Calculated properties

tetragonal SrTiO3 (I4/mcm), osmium at the titanium position, charge +3, spin 1/2, about C1 symmetry | r2SCAN on HSE06 geometries (remark: some of the distortion may be the host's own) | net unpaired spin on all oxygen atoms combined 0.40 electrons | net unpaired spin on all osmium atoms combined 0.56 electrons | net unpaired spin on all strontium atoms combined 0.01 electrons | net unpaired spin on all titanium atoms combined 0.02 electrons
a free-standing (011) film of 8 cation layers cut from polar orthorhombic (Pca21) Hf0.5Zr0.5O2, polar axis c, Hf and Zr in alternate planes, 1×2 cell, with 3 × (OH⁻ added on the positive face and H⁺ added on the negative face) per 75 Å² cell | LDA on r2SCAN+rVV10 geometries (remark: not checked against measurements; includes the effect of the field from its faces' net charge; it may have no barrier to the lower form; only metastable) | surface excess energy per unit area relative to the parent crystal and gaseous H2O at 0 K, averaged over both sides 1.008 J/m^2 | energy above the monoclinic bulk (space group P21/c), with H2O referenced to the free molecule at 0 K 338.0 meV per cation
gas-phase dissociative ionization e⁻ + ZrCp(OH)2 → Zr(OH)2 + Cp⁺ + 2 e⁻ | CCSD(T)//ωB97X-D3(BJ) (remark: not checked against measurements; a ground state's spin is unsure) | thermodynamic threshold (T = 0 K) 13.12 eV
V_Ga near the interface of HfO2 with the (0001) face of GaN, 6.1 Å into the GaN from interface 1, the Ga face, (0001), of GaN against HfO2, at a site bonded to 4 N | DFT-r2SCAN (remark: one site in one model; a metastable level in HSE06; the defect moves or rebonds away from this site; a broken-symmetry spin state; the same calculation in HSE06 missed its lab check) | (+2/+1) charge transition level above the VBM of GaN 0.26 eV
Ag-for-Co substitution at the coincidence-site-lattice interface of CoSi2(111) (Si-terminated) and TaN(0001) (WC-type, Ta-terminated), one solute atom per 0.86 nm², matched at 7:12 surface cells, rotated by 10.9°, TaN strained by -2.2% and -2.2% | DFT-PBEsol (remark: the same calculation in r2SCAN missed its lab check; an idealized interface, with no sites tried inside the TaN; the conductor would break within itself first) | solute-induced change in the work of separation per solute atom in the Rice-Wang model, solute on the TaN side after fracture (negative = embrittling) -0.64 eV
amorphous ZrF4, reaction Zr(PMe3)2* + 4 F* → Zr vacancy + ZrF4(PMe3)2(g) at a top Zr atom (originally bonded to 6 F), 1.39 nm² cell | ωB97M-V//r2SCAN+rVV10 (remark: not checked against measurements; a state may be metastable; one site of one small amorphous model) | energy required for desorption of the etch product 3.79 eV
cubic Y2O3 (Ia-3), Ca on Y's site next to Hf on Y's site, charge -1, spin 1/2, on the Y site with 6 O at a mean 2.28 Å and the Y site with 6 O at a mean 2.28 Å, about C1 symmetry, nucleus: Y with 6 O at 2.27 to 2.35 Å, with the most spin | PBEsol on HSE06 geometries | net spin within the atom's Voronoi cell 0.165 electrons
an O vacancy with added N near the interface of amorphous HfO2 on amorphous InGa3Zn2O8, 1.4 Å into the amorphous InGa3Zn2O8 from interface 1 | DFT-HSE06 (remark: one site in one model; the glass itself may hold the carrier; the passivant doesn't stay bonded at the defect; the defect moves or rebonds away from this site; a nearby site is lower; a lower state of another sort isn't counted; includes a wider rearrangement of the stack; an unsure charge correction; its depth differs with its charge; this method missed its lab check) | (+4/+3) charge transition level above the a-InGa3Zn2O8 VBM 2.53 eV
α-cristobalite SiO2(101) at a hydroxyl coverage of 4.9 nm⁻² (one OH per silanol Si), reaction O-GaMe2* + N2O → O-GaMe(OMe)* + N2 (oxidant's insertion; following O-H* + GaMe3 → O-GaMe2* + CH4; the grafted Ga is bonded to one O and one OH of the surface), 1.63 nm² cell | r2SCAN+rVV10 | zero-point correction to the barrier height measured from the adsorbed reactants -0.09 eV | zero-point energy of the transition state relative to that of the isolated reactants -0.06 eV | change in zero-point energy upon adsorption, before any reaction 0.02 eV | ZPE correction to the reaction energy from separated reactants to separated products 0.00 eV
unsupported (10-10)-oriented slab of 4 cation layers from the P-3m1 hexagonal polymorph of La2O3, indexed on a 3.9 × 3.9 × 6.1 Å cell, 2×1 cell, with 2 HF taken up on each face per 48 Å² cell | r2SCAN+rVV10 (remark: not checked against measurements; the bare film is only metastable) | E_ads per HF on the clean slab (negative if exothermic) -3.070 eV
amorphous InGaZnO_x (In/Ga/Zn molar ratio 1/2/1), In atom (bonded to 4 O; to 5 O without the defect; 2.64 Å from the defect) at an O vacancy holding one H (charge +1; as H on metal; the missing O was bonded to 1 In, 1 Ga and 1 Zn; nearest metals Ga at 1.8 Å, Zn at 2.3 Å, In at 2.6 Å, Ga at 3.2 Å and Zn at 3.3 Å) | DFT-r2SCAN (remark: such values missed their lab check, which had only other elements; a learned potential made the glass) | QCC C_Q for In-115 -251 MHz | asymmetry parameter of the nuclear quadrupole interaction 0.44
one additional C atom incorporated in an amorphous Ta50Si20N30 matrix, in one cell, at the highest saddle of the easiest endless path, with nearby atoms Si 1.91, Ta 2.11, Ta 2.15, Ta 2.33, Ta 2.53 Å away, without zero-point energy | DFT-r2SCAN (remark: not checked against measurements; a cell of the glass isn't fully settled; the settled glass's own saddles weren't calculated, which makes the barrier unsure; a most stable site has a host atom moved to another place, and a lower one may have been missed; for H in metallic glasses such barriers are mostly above the measured ones; a learned potential made the glass) | diffusion barrier 2.98 eV
shorted MFM stack of RuAl(110)/o-Hf0.5Zr0.5O2(001) (Pca21)/RuAl(110), 8 cation planes thick, ordered alloy, CsCl-type RuAl strained to fit the film, abrupt single-domain model, polarization counted from cubic fluorite | r2SCAN+rVV10 (remark: not checked against measurements) | out-of-plane electric field E_film (negative if opposed to the polarization P) 0.2 MV/cm
amorphous InGaZnO_x (In/Ga/Zn molar ratio 3/2/1), In atom (with a share of the trapped electrons; neighbours O at 2.07, 2.17, 2.20 and 2.27 Å; nearest metal In at 2.79 Å; 2.82 Å from the defect) at interstitial H (charge -1; as a hydroxyl; nearest metals Ga at 2.4 Å, In at 2.8 Å, In at 3.0 Å, In at 3.2 Å and Ga at 3.2 Å) | r2SCAN ΔSCF (remark: not checked against measurements; a learned potential made the glass; it may ionize in a larger cell; metals trap two of the electrons, and in HSE06 such forms are almost never as stable as charge +1; includes a lasting rearrangement of the glass; without the cell's charged background, about 0.2 eV higher per unit of positive charge) | In 3d chemical shift in binding energy, referenced to the average of all In sites in the defect-free film -0.48 eV
an extra Ar atom in amorphous TiSi, mean over cells | r2SCAN on a learned potential's geometries (remark: a learned potential made the glass; too high, as those sites weren't relaxed in DFT) | median site-energy offset above the most stable site, excluding it 2.64 eV
Nb_W in W(100) (site depth 1.5 Å) | rev-vdW-DF2 | height of Nb relative to the top atomic plane of the clean surface -1.44 Å | off-center displacement of Nb 0.03 Å | d_min(Nb–W) 2.54 Å | net charge on niobium (Bader partitioning) 0.66 e | max. host atom displacement 0.07 Å
splitting of surface-bound Ta(CH3)2(NH2)Cl2 into surface-bound Ta(CH3)(NH2)Cl2 and CH3 on the nitrogen-terminated (10-11) face of the epsilon phase of TaN | harmonic transition-state theory on rev-vdW-DF2 (remark: this method missed its lab check on barriers; a bond is so stretched that an adsorbate may be little more than its pieces) | base-10 logarithm of the forward reaction rate constant in s⁻¹ at 200 °C 11.0 | base-10 logarithm of the forward reaction rate constant in s⁻¹ at 300 °C 11.4 | base-10 logarithm of the forward reaction rate constant in s⁻¹ at 400 °C 11.7
the gas-phase ligand exchange Ti(N(CH3)2)4 + SiH2Cl2 → TiH(N(CH3)2)3 + SiHCl2N(CH3)2 | ωB97M-V//ωB97X-D3(BJ) (remark: not checked against measurements) | H(TS) − ΣH(isolated starting reactants) at 298 K for step 1 of 2 on the singlet path -5.0 kJ/mol
cubic Os-Al compound OsAl (Pm-3m), freestanding 0.21 nm thick membrane with (110) surface orientation, made, 1 atomic layer | DFT-r2SCAN (remark: the relaxation wasn't fully converged; magnetic here, unlike the bulk, perhaps spuriously) | density of states at the Fermi level 0.591 states/(eV atom)
ferroelectric Pca2_1 Hf0.5Zr0.5O2(001) film sandwiched between Ti-terminated TiN(111) electrodes under short-circuit conditions, 8 cation planes thick, ordered alloy, rock-salt TiN strained to fit the film, abrupt single-domain model, polarization counted from cubic fluorite, with Sc in place of all the outermost cations and 1/2 O removed for each outermost cation at its top interface, at the top electrode | PBEsol with a finer k-mesh on r2SCAN+rVV10 geometries (remark: the same calculation in r2SCAN+rVV10 missed its lab check; a band edge may be pinned at the Fermi level; electrons in the film probably pin an interface's barrier; includes any change in the interface's bonding) | switching-induced shift of the electron injection barrier (P away from minus toward the electrode) 1.45 eV
Pt(111) (clean surface), B atom (in B2H3; bonded to 2 H and B, and to 2 Pt of the surface; one of 2 alike) of reacted B2H6 (split into B2H3 (on Pt) and 3 × H (on Pt)), coverage 0.94 per nm² | r2SCAN+rVV10 (remark: other products may be lower) | smallest bonded B–H distance 1.20 Å | d_max(B–H) 1.33 Å | r(B-B) 1.85 Å | minimum B–Pt bond distance to the substrate 2.09 Å | distance from B to the farthest surface Pt atom bonded to it 2.13 Å | height z (z = 0 at the top heavy atom of the adsorbate-free surface) 1.7 Å
free-standing Hf0.5Zr0.5O2 slab (parent phase: antipolar orthorhombic Pbca, orientation: (001), cation layers: 6), indexed on a 10.0 × 5.2 × 5.1 Å cell, Hf and Zr in alternate planes, bare, doped with 1 Ti for Hf per 53 Å² cell, dopants in the second cation layer | one-shot HSE06 on r2SCAN+rVV10 orbitals and geometries (remark: the same calculation in r2SCAN+rVV10 missed its lab check; includes a lasting rearrangement of the host) | segregation energy ΔE_seg with respect to the slab's middle layers (negative values favour segregation) -0.250 eV per Ti
bulk ZnO (P63mc) in which manganese occupies 6.25% of the zinc positions (impurity density 2.6×10²¹ cm⁻³), periodic array of neutral dopants, at the undoped r2SCAN lattice, no spin-orbit coupling | HSE06 on r2SCAN geometries (remark: not checked against measurements) | theoretical undoped host band gap 2.514 eV | theoretical bandgap from the top of the filled bands to the bottom of the empty bands in the doped cell, on the sampled k-mesh 1.607 eV
clean monoclinic ZrO2(001) surface, etch step SF6(g) → F (on 2 Zr) + SF5 (on 1 O and 1 Zr) (SF6 breaking its S-F bond), 1.07 nm² cell | r2SCAN+rVV10 (remark: the surface is metastable, as it has a lower form) | fluorine-sulfur distance in the transition-state geometry, for the bond that breaks 2.24 Å | lower bound on the magnitude of the transition-state imaginary frequency 277 cm^-1
zircon-type ZrSiO4, nitrogen–phosphorus defect pair (N_O–P_Si), charge -2, Cs symmetry, local vibrational mode: the 2nd highest of 3, in a phonon gap | PBEsol at r2SCAN's lattice (remark: its lab check passed, but had no case like this) | harm. freq. 760 cm^-1
solid Au(C12H27P)(C6H9) (C12H27P has SMILES CC(C)(C)P(C(C)(C)C)C(C)(C)C, C6H9 has SMILES [C-]#CC(C)(C)C), molecular crystal, space group Pna21, 4 formula units per primitive cell | PBE0-D4//rev-vdW-DF2 (remark: the same calculation in rev-vdW-DF2 missed its lab check on differences between like compounds) | electronic energy change on sublimation (no vibrational terms) 127.7 kJ/mol | latent heat of sublimation at 298 K 124.3 kJ/mol | D4 dispersion contribution to the static sublimation energy 132.8 kJ/mol
cubic Al (Fm-3m), beryllium impurity atoms dissolved | RPBE on r2SCAN geometries (remark: the same calculation in r2SCAN missed its lab check on differences between solutes) | equilibrium activation energy for diffusion by the vacancy mechanism, relative to its most stable site 1.04 eV
cadmium telluride CdTe, rhodium at the cadmium position | DD-RSH-CAM (remark: may be too deep) | 300 K emission peak width (FWHM) for capture of a VBM hole by the -1 charge state 0.27 eV
amorphous Ga-Zn-O with Ga:Zn = 1:1, Zn atom (bonded to 3 O and 1 H; to 4 O without the defect; 1.90 Å from the defect) at an O vacancy holding one H (charge -1; as H on metal; the missing O was bonded to 2 Ga and 2 Zn; nearest metals Ga at 1.1 Å, Ga at 1.7 Å, Zn at 2.3 Å, Zn at 2.4 Å and Zn at 3.5 Å) | DFT-r2SCAN (remark: such values missed their lab check; a learned potential made the glass; metals trap two of the electrons) | ⁶⁷Zn quadrupolar coupling constant C_Q 38.8 MHz | asymmetry parameter of the nuclear quadrupole interaction 0.79
N on O's site near the interface of amorphous SiO2 on amorphous InGaZnO4, 6.3 Å into the amorphous InGaZnO4 from interface 2 | DFT-r2SCAN (remark: one site in one model; the glass itself may hold the carrier; includes a wider rearrangement of the stack; the same calculation in HSE06 missed its lab check) | (+2/-1) charge transition level above the a-InGaZnO4 VBM 1.34 eV
solid Lu(C9H15O2)3(bipy) (C9H15O2 has SMILES CC(C)C(=O)C=C([O-])C(C)C), molecular crystal, space group P-1, 4 formula units per primitive cell, hypothetical packing copied from the Er analogue | rev-vdW-DF2 (remark: this method missed its lab check on differences between like compounds; this functional's sublimation energies depend on the pseudopotentials) | electronic energy change on sublimation (no vibrational terms) 188.4 kJ/mol | estimated sublimation enthalpy ΔH_sub at 298 K (static ΔE_sub − 2RT) 183.5 kJ/mol | energy cost of breaking up the lattice into free molecules without geometry relaxation 213.0 kJ/mol | ΔE_relax (isolated molecule, crystal geometry → optimized geometry) -24.5 kJ/mol
zinc and tungsten co-doped Hf0.5Zr0.5O2, monoclinic P21/c polymorph, 6.25% and 6.25% of cation sites respectively, stress-free, one quasi-random Hf14Zr14Zn2W2O64 cell | HSE06 on r2SCAN+rVV10 geometries (remark: not checked against measurements) | energy difference from the polar Pca2_1 phase, E − E(Pca2_1) -59.3 meV per formula unit